Calculated properties

Crystal, Symmetry, Case, Theory, Remark, Formation energy [eV]
RuPdAs, F-43m, "neutral Pd vacancy, 48-atom cell, from the pure elements", r2SCAN meta-GGA, -, 1.04
Hf4ZrSSe9, P3m1, "neutral H interstitial defect, 45-atom supercell, referenced to the pure elements", DFT (PBEsol), doubtful: it includes the strain energy of another functional's geometry, 1.02
LaMnNP, P4/nmm, "neutral La vacancy defect, 32-atom supercell, referenced to the pure elements", HSE06 hybrid DFT, doubtful: it includes the strain energy of another functional's geometry, 4.62
RhF3, Fd-3m, "neutral F vacancy, 32-atom cell, F-rich", r2SCAN meta-GGA, -, 4.31
spinel CdIn2Se4, -, "neutral Cd vacancy defect, 28-atom supercell, referenced to the pure elements", DFT-LDA, doubtful: it includes the strain energy of another functional's geometry, 2.99
Cu2InAlS2Se2, C2, "neutral Cu vacancy defect (site 1 of 2), 32-atom supercell, referenced to the pure elements", rMS-RPBEl, doubtful: it includes the strain energy of another functional's geometry, 0.25
HfTiSi, Pnma, "neutral Si vacancy defect, 24-atom supercell, referenced to the pure elements", HSE06 hybrid DFT, doubtful: it includes the strain energy of another functional's geometry, 3.97
In4GaP2As3, P1, "neutral Ga-on-P antisite defect (next to 2 Ga and 2 In), 30-atom supercell, referenced to the pure elements", r2SCAN+D4, doubtful, 2.04
alpha-CuP2O4H4, -, "neutral H self-interstitial, 44-atom supercell, referenced to the pure elements", MACE-MPA-0+D3(BJ) (machine-learned potential), -, -0.33
Y3CuO, Cmcm, "neutral Cu vacancy defect, 30-atom supercell, referenced to the pure elements", r2SCAN+rVV10, -, 1.25
In8As7Sb, I-42m, "neutral As vacancy defect (site 2 of 3), 32-atom supercell, referenced to the pure elements", r2SCAN+D3(BJ), -, 2.96
Pt4GaSi, P4/mmm, "neutral Si-on-Pt antisite defect, 24-atom supercell, referenced to the pure elements", r2SCAN meta-GGA, -, 2.39
Ta3WS6Se2, Imm2, "neutral Se vacancy defect, 24-atom supercell, referenced to the pure elements", DFT-LDA, doubtful: it includes the strain energy of another functional's geometry, 2.31
Fe2Pt, Pnma, "neutral Pt vacancy defect, in the iron-rich limit, using a cell of 24 atoms", DFT (PBEsol), -, 2.42
Cd2P2O7, P-1, "neutral Li interstitial, 44-atom cell, from the pure elements", SevenNet-l3i5 (machine-learned potential), -, -1.84
In4PAs2Sb, P-4m2, "neutral P vacancy, 32-atom cell, from the pure elements", PET-OMat-S (machine-learned potential), -, 2.03